* MgIn2HfO6 in R-3, in the unit cell of MgLa2HfO6: GGA-PBEsol elastic constant C33 149.7 GPa, elastic constant C44 54.76 GPa, Voigt-Reuss-Hill Poisson ratio ν_VRH 0.261, longitudinal acoustic velocity (polycrystalline average) 5.017 km/s, polycrystalline shear wave velocity 2.853 km/s, Debye temperature from elastic constants 403.4 K